DFT results

| Compound | Symmetry | Theory | Theoretical band gap [eV] |
|---|---|---|---|
| Si2BP | I-42d | GW (G0W0@r²SCAN) | 1.07 |
| ordered KMg0.75Zn0.25As | P-42m, tetragonal | HSE06 hybrid DFT | 1.71 |